First-principles data

Q: What does HSE06 give for TaCr₂N in Cmmm, no. 65?
A: The theoretical band-gap energy is 0.00 eV.

Task: estimate the PBEsol result for HgTl2PbBr4 in C2/m (-1.5% biaxial strain in the (010) plane).
Answer: energy relative to the unstrained structure 1.134 meV/atom and average in-plane stress (tensile positive) -0.376 GPa

Task: estimate the HISS result for Rb₂MgGeTe₄ in I4̄2m, no. 121.
Answer: electron effective mass 0.40 m0

Task: estimate the SOGGA result for hcp cadmium in P6₃/mmc, no. 194 (under 3 GPa pressure).
Answer: density of states within about 0.2 eV of the Fermi energy 0.221 states/eV per atom, average Fermi velocity 13.82 10⁵ m/s, direction-averaged Drude plasma frequency 8.241 eV, ħω_p,ab 7.737 eV, ωp ∥ c 9.164 eV and directionally averaged resistivity–mean free path product 11.50 10⁻¹⁶ Ω m²

Q: What does r²SCAN give for In3BAl2Sb6 in Pmm2?
A: The lowest Γ-point phonon frequency excluding acoustic modes (imaginary reported as negative) is 37.07 cm-1.

Q: What does WC give for MoRh₂Al in I4/mmm, no. 139?
A: The density of states within about 0.2 eV of the Fermi energy is 0.962 states/eV per atom, the average Fermi velocity is 2.566 10⁵ m/s and the highest spin magnetic moment among all atomic sites is 0.000 μ_B.

Task: estimate the PET-OMat-S (machine-learned potential) result for Ca₂Bi₂O₇ in P1̄, no. 2.
Answer: lowest Γ-point phonon frequency excluding acoustic modes (imaginary reported as negative) 40.12 cm-1

Task: estimate the PET-OMat-S (machine-learned potential) result for MgPtNiZn in I-4m2.
Answer: B0 131 GPa

Q: What does SevenNet-l3i5 (machine-learned potential) give for Hf₂ZrMoN₄ in Pmmm, no. 47?
A: The lowest Γ-point phonon frequency excluding acoustic modes (imaginary reported as negative) is 26.09 cm-1.

Task: estimate the DD-PBE0 result for SrZnAs in C2/m.
Answer: theoretical direct gap Eg,dir 1.243 eV

Task: estimate the r²SCAN result for YScZn₄ in C2/m, no. 12.
Answer: lowest Γ-point phonon frequency excluding acoustic modes (imaginary reported as negative) 59.03 cm-1

Q: What does PET-OMAD-S (machine-learned potential) give for Ga₃P₂As in C2/m, no. 12?
A: The volume per atom is 21.1 Å³ per atom.

Task: estimate the HSE06 result for BeGaAlSe₄ in I4̄, no. 82 (biaxially strained by -0.8% in the (001) plane).
Answer: a-axis lattice constant 5.389 Å, c lattice constant 10.76 Å, density ρ 4.483 g cm⁻³, mean nearest-neighbour distance 2.292 Å, shortest Al–neighbor distance in the first coordination shell 2.399 Å and longest Al–X distance (X = first-shell neighbor) 2.399 Å

Task: estimate the PBEsol result for MoNb₂W₃ in P4/mmm, no. 123.
Answer: density of states within about 0.2 eV of the Fermi energy 0.420 states/eV per atom, G_VRH 118.4 GPa, VRH-averaged elastic modulus E 309.8 GPa, elastic stiffness constant C11 458.2 GPa, elastic stiffness constant C12 175.7 GPa and elastic stiffness constant C13 174.8 GPa

Q: What does r²SCAN+D3(BJ)-ATM give for NbAl in Fd3̄m, no. 227 (using the WAl cell parameters)?
A: The density of states within about 0.2 eV of the Fermi energy is 0.688 states/eV per atom.

Q: What does MVS give for RbBaSb in P6₃/mmc, no. 194?
A: The electron effective mass is 0.29 m0.